Calculated properties

We ran B3LYP-D4/C-PCM with no outer waters on aqueous-phase [TiCl₃(OH)(H₂O)₂] (distorted octahedral singlet complex) and found that its highest normal-mode frequency (harmonic) is 3815 cm^-1. We ran B3LYP-D4/C-PCM with no outer waters on [Cr(C₂H₃N₃)(OH)(H₂O)₄]²⁺ in aqueous solution (octahedral, quartet, ligand bound by 1 ring N, protonated at ring N; ligand, in any protonation state: 1,2,4-triazole) and found that its highest normal-mode frequency (harmonic) is 3801 cm^-1. We ran B3LYP-D4/C-PCM with no outer waters on aqueous [Si(C2O4)2(OH)(H2O)]⁻ (octahedral, singlet, ligand bound by 4 carboxyl O; ligand, in any protonation state: oxalate) and found that its highest normal-mode frequency (harmonic) is 3826 cm^-1. We ran B3LYP-D4/C-PCM with no outer waters on [Co(CH₄N₂O)(H₂O)₅]²⁺ in aqueous solution (octahedral, quartet, ligand bound by 1 carbonyl O; ligand, in any protonation state: urea) and found that its highest normal-mode frequency (harmonic) is 3827 cm^-1. When aqueous-phase [Ag(C₂H₂N₃)(H₂O)] (linear, singlet, ligand bound by 1 ring N; ligand, in any protonation state: 1,2,4-triazole) is calculated with B3LYP-D4/C-PCM with no outer waters, the highest normal-mode frequency (harmonic) is 3813 cm^-1. We ran B3LYP-D4/C-PCM with no outer waters on [PbF(H₂O)₃]⁺(aq) (distorted seesaw, singlet) and found that its highest normal-mode frequency (harmonic) is 3830 cm^-1. When aqueous [Ni(C2H3O3)(H2O)4]⁺ (octahedral, triplet, ligand bound by 1 alcohol OH and 1 carboxyl O, protonated at coordinated alcohol O; ligand, in any protonation state: glycolate) is calculated with B3LYP-D4/C-PCM with no outer waters, the highest normal-mode frequency (harmonic) is 3826 cm^-1. We ran B3LYP-D4/C-PCM with no outer waters on aqueous-phase [Hf(C₁₀H₁₂N₂O₈)(H₂O)₂] (dodecahedral, singlet, ligand bound by 2 amine N and 4 carboxyl O; ligand, in any protonation state: ethylenediaminetetraacetate) and found that its highest normal-mode frequency (harmonic) is 3820 cm^-1.